Simulation summary

GdMoB4 [Pbam] by r2SCAN → rigidity modulus 197 GPa, Young's modulus E 454 GPa, Poisson's coefficient ν 0.15, density 7.65 g/cc, bulk modulus B 217 GPa, Ranganathan–Ostoja-Starzewski anisotropy index 0.06
MoW2 [P-3m1] by r2SCAN → rigidity modulus 149 GPa, Young's modulus E 384 GPa, Poisson's coefficient ν 0.29, density 16.2 g/cc, bulk modulus B 304 GPa, Ranganathan–Ostoja-Starzewski anisotropy index 0.08
V2LaCaO6 [Pm] by r²SCAN+U → rigidity modulus 95.4 GPa, Young's modulus E 244 GPa, Poisson's coefficient ν 0.28, density 5.46 g/cc, bulk modulus B 186 GPa, Ranganathan–Ostoja-Starzewski anisotropy index 0.07
Al2Ga3Zn3 [P-1] by r2SCAN → rigidity modulus 13.2 GPa, Young's modulus E 37.0 GPa, Poisson's coefficient ν 0.40, density 5.87 g/cc, bulk modulus B 50.7 GPa, Ranganathan–Ostoja-Starzewski anisotropy index 6.5
MnC10O2N8H8 [P-1] by r²SCAN+rVV10 → rigidity modulus 8.7 GPa, Young's modulus E 22.6 GPa, Poisson's coefficient ν 0.30, density 1.76 g/cc, bulk modulus B 12.5 GPa, Ranganathan–Ostoja-Starzewski anisotropy index 4.7
Ga3Sm5 [P4/ncc] by r2SCAN → rigidity modulus 26.4 GPa, Young's modulus E 68.2 GPa, Poisson's coefficient ν 0.29, density 7.35 g/cc, bulk modulus B 54.0 GPa, Ranganathan–Ostoja-Starzewski anisotropy index 0.60
AlIrCoHf [F-43m] by r2SCAN → rigidity modulus 93.9 GPa, Young's modulus E 243 GPa, Poisson's coefficient ν 0.30, density 12.8 g/cc, bulk modulus B 198 GPa, Ranganathan–Ostoja-Starzewski anisotropy index 0.31
Pd8Ge2Bi [C2/m] by r2SCAN → rigidity modulus 35.4 GPa, Young's modulus E 97.7 GPa, Poisson's coefficient ν 0.38, density 11.3 g/cc, bulk modulus B 132 GPa, Ranganathan–Ostoja-Starzewski anisotropy index 1.4
Cu3TiP4O16 [Pm] by r2SCAN → rigidity modulus 28.0 GPa, Young's modulus E 69.6 GPa, Poisson's coefficient ν 0.24, density 3.48 g/cc, bulk modulus B 37.5 GPa, Ranganathan–Ostoja-Starzewski anisotropy index 11
CrYGe3 [P63/mmc] by r2SCAN → rigidity modulus 44.7 GPa, Young's modulus E 114 GPa, Poisson's coefficient ν 0.28, density 6.45 g/cc, bulk modulus B 84.3 GPa, Ranganathan–Ostoja-Starzewski anisotropy index 0.20
Y5CSe4 [I4/m] by r2SCAN → rigidity modulus 50.1 GPa, Young's modulus E 125 GPa, Poisson's coefficient ν 0.25, density 5.67 g/cc, bulk modulus B 82.2 GPa, Ranganathan–Ostoja-Starzewski anisotropy index 0.61
ZrNbO4 [I41md] by r2SCAN → rigidity modulus 84.9 GPa, Young's modulus E 226 GPa, Poisson's coefficient ν 0.33, density 5.54 g/cc, bulk modulus B 222 GPa, Ranganathan–Ostoja-Starzewski anisotropy index 1.9
ordered NiGa0.75Al0.25 [R3] by r2SCAN → rigidity modulus 75.5 GPa, Young's modulus E 197 GPa, Poisson's coefficient ν 0.30, density 8.04 g/cc, bulk modulus B 168 GPa, Ranganathan–Ostoja-Starzewski anisotropy index 0.08
Cu2HfScGe2 [P3m1] by r2SCAN → rigidity modulus 77.2 GPa, Young's modulus E 192 GPa, Poisson's coefficient ν 0.24, density 8.55 g/cc, bulk modulus B 124 GPa, Ranganathan–Ostoja-Starzewski anisotropy index 0.15
FeGe4P4 [P1] by r2SCAN → rigidity modulus 85.5 GPa, Young's modulus E 201 GPa, Poisson's coefficient ν 0.18, density 5.01 g/cc, bulk modulus B 103 GPa, Ranganathan–Ostoja-Starzewski anisotropy index 0.34
CaPd7 [Fm-3m] by r2SCAN → rigidity modulus 40.9 GPa, Young's modulus E 112 GPa, Poisson's coefficient ν 0.37, density 10.3 g/cc, bulk modulus B 146 GPa, Ranganathan–Ostoja-Starzewski anisotropy index 1.3
Ni2Ag3F7 [I4/mmm] by r²SCAN+U → rigidity modulus 19.1 GPa, Young's modulus E 53.5 GPa, Poisson's coefficient ν 0.40, density 6.14 g/cc, bulk modulus B 90.4 GPa, Ranganathan–Ostoja-Starzewski anisotropy index 5.2
ZnLa2BaO5 [I4/mcm] by r2SCAN → rigidity modulus 59.3 GPa, Young's modulus E 152 GPa, Poisson's coefficient ν 0.28, density 6.74 g/cc, bulk modulus B 118 GPa, Ranganathan–Ostoja-Starzewski anisotropy index 0.03
Al2Rh3La5 [I213] by r2SCAN → rigidity modulus 18.4 GPa, Young's modulus E 50.7 GPa, Poisson's coefficient ν 0.38, density 6.96 g/cc, bulk modulus B 67.7 GPa, Ranganathan–Ostoja-Starzewski anisotropy index 0.55
MoAs2S [C2/m] by r2SCAN → rigidity modulus 42.1 GPa, Young's modulus E 105 GPa, Poisson's coefficient ν 0.25, density 5.73 g/cc, bulk modulus B 67.1 GPa, Ranganathan–Ostoja-Starzewski anisotropy index 0.53
C12H11ClN2O [P21] by r²SCAN+rVV10 → rigidity modulus 4.5 GPa, Young's modulus E 11.8 GPa, Poisson's coefficient ν 0.32, density 1.49 g/cc, bulk modulus B 9.0 GPa, Ranganathan–Ostoja-Starzewski anisotropy index 3.8
CuPdScSi2 [I-4m2] by r2SCAN → rigidity modulus 59.7 GPa, Young's modulus E 157 GPa, Poisson's coefficient ν 0.31, density 5.90 g/cc, bulk modulus B 139 GPa, Ranganathan–Ostoja-Starzewski anisotropy index 0.10
MoNb5 [P4/mmm] by r2SCAN → rigidity modulus 37.4 GPa, Young's modulus E 105 GPa, Poisson's coefficient ν 0.41, density 8.84 g/cc, bulk modulus B 188 GPa, Ranganathan–Ostoja-Starzewski anisotropy index 1.8
MgGa2Te4 [R-3m] by r²SCAN+rVV10 → rigidity modulus 16.7 GPa, Young's modulus E 42.3 GPa, Poisson's coefficient ν 0.26, density 5.21 g/cc, bulk modulus B 28.3 GPa, Ranganathan–Ostoja-Starzewski anisotropy index 0.77
Ti2CO [I41/amd] by r2SCAN → rigidity modulus 168 GPa, Young's modulus E 409 GPa, Poisson's coefficient ν 0.22, density 5.16 g/cc, bulk modulus B 237 GPa, Ranganathan–Ostoja-Starzewski anisotropy index 0.15
GaCr4C2P [P-6m2] by r2SCAN → rigidity modulus 86.3 GPa, Young's modulus E 215 GPa, Poisson's coefficient ν 0.24, density 6.01 g/cc, bulk modulus B 139 GPa, Ranganathan–Ostoja-Starzewski anisotropy index 0.40
In4BiAgSe8 [R3m] by r²SCAN+rVV10 → rigidity modulus 13.4 GPa, Young's modulus E 37.3 GPa, Poisson's coefficient ν 0.40, density 6.16 g/cc, bulk modulus B 59.3 GPa, Ranganathan–Ostoja-Starzewski anisotropy index 2.6
MgSr2Ge2O7 [P-421m] by r2SCAN → rigidity modulus 39.1 GPa, Young's modulus E 101 GPa, Poisson's coefficient ν 0.30, density 4.27 g/cc, bulk modulus B 83.8 GPa, Ranganathan–Ostoja-Starzewski anisotropy index 0.15
Cu2MgRh4S8 [R-3m] by r2SCAN → rigidity modulus 51.8 GPa, Young's modulus E 135 GPa, Poisson's coefficient ν 0.30, density 5.49 g/cc, bulk modulus B 114 GPa, Ranganathan–Ostoja-Starzewski anisotropy index 0.18
Al2CaSr2As4 [C2/m] by r²SCAN+rVV10 → rigidity modulus 29.6 GPa, Young's modulus E 74.1 GPa, Poisson's coefficient ν 0.25, density 4.21 g/cc, bulk modulus B 49.3 GPa, Ranganathan–Ostoja-Starzewski anisotropy index 0.50
GaIrRuTi [F-43m] by r2SCAN → rigidity modulus 134 GPa, Young's modulus E 342 GPa, Poisson's coefficient ν 0.27, density 12.2 g/cc, bulk modulus B 249 GPa, Ranganathan–Ostoja-Starzewski anisotropy index 0.01
ZnBaOTe [P3m1] by r²SCAN+rVV10 → rigidity modulus 21.2 GPa, Young's modulus E 55.7 GPa, Poisson's coefficient ν 0.31, density 5.71 g/cc, bulk modulus B 47.3 GPa, Ranganathan–Ostoja-Starzewski anisotropy index 1.4